Simulation summary

At the rev-vdW-DF2 level, CH3Cl adsorbed on the Al/Ru-terminated RuAl(110) surface shows a minimum bond length from adsorbed-species chlorine to surface ruthenium of 2.49 Å, a longest C–H bond in the adsorbed species of 1.10 Å and an intra-adsorbate C–Cl bond length of 1.82 Å.